Computed values

At the OFR2 level, SbS [No. 216] (remark: doubtful: it includes the strain energy of another functional's geometry) shows an energy relative to the P-3m1 structure of 552.4 meV/atom.

At the HSE06 level, PdAuAl₂ [No. 123] (remark: doubtful: it includes the strain energy of another functional's geometry) shows an energy relative to the P-3m1 structure of -106.9 meV/atom.

At the RPA@r2SCAN level, TiCuB [No. 63] shows an energy relative to the P-3m1 structure of -163.9 meV/atom.

At the RPA@r2SCAN level, PtAuPb₂ [No. 166] shows an energy relative to the P-3m1 structure of 116.7 meV/atom.